Q: What does r2SCAN+SOC give for a neutral In-on-Se antisite in CdIn2SeTe3 in P1 (35-atom cell, from the pure elements) (remark: doubtful: it includes the strain energy of another functional's geometry)?
A: The ΔE_f is 2.49 eV.

Q: What does PBEsol give for Co_Ni in nickel disilicide in I4/mmm (-0.75% biaxial strain in the (001) plane, 1/8 doping)?
A: The energy of substitution is -0.75 eV.